First-principles data

When Ta2TiSiC4 [P3m1] (P3m1 order with 40% unlike pairs) is calculated with PBEsol+DMFT, the largest lasting moment of a d shell in the paramagnet is 0.091 μB, the largest instantaneous moment of a d shell is 1.478 μB and the mass enhancement of the quasiparticles is 1.040.
When NiMnCoFe3 [P4mm] (biaxial ε∥ = -1.6%, (001) plane) is calculated with PBEsol+DMFT, the largest lasting moment of a d shell in the paramagnet is 2.329 μB and the largest instantaneous moment of a d shell is 2.630 μB.
We ran PBEsol+DMFT on Al3Mn4Ti2 [P-3m1] and found that its largest lasting moment of a d shell in the paramagnet is 1.234 μB, its largest instantaneous moment of a d shell is 2.237 μB and its mass enhancement of the quasiparticles is 2.131.
We ran PBEsol+DMFT on Cu3NiCo4 [R-3m] (biaxial ε∥ = +0.5%, (10-10) plane) and found that its largest lasting moment of a d shell in the paramagnet is 0.959 μB, its largest instantaneous moment of a d shell is 1.637 μB and its mass enhancement of the quasiparticles is 2.440.
When PtSnTiSe6 [R3] is calculated with PBEsol+DMFT, the largest lasting moment of a d shell in the paramagnet is 0.031 μB and the largest instantaneous moment of a d shell is 1.425 μB.
We ran PBEsol+DMFT on NiRh3 [P6_3/mmc] (P = 8 GPa) and found that its largest lasting moment of a d shell in the paramagnet is 0.291 μB, its largest instantaneous moment of a d shell is 1.298 μB and its mass enhancement of the quasiparticles is 1.473.
We ran PBEsol+DMFT on AuNi6Pt [P4/mmm] and found that its largest lasting moment of a d shell in the paramagnet is 0.382 μB, its largest instantaneous moment of a d shell is 1.049 μB and its mass enhancement of the quasiparticles is 2.232.
We ran PBEsol+DMFT on Ba3ZrTiRuO9 [Amm2] (on the lattice of Sr3ZrTiRuO9) and found that its largest lasting moment of a d shell in the paramagnet is 1.424 μB, its largest instantaneous moment of a d shell is 1.926 μB and its mass enhancement of the quasiparticles is 3.338.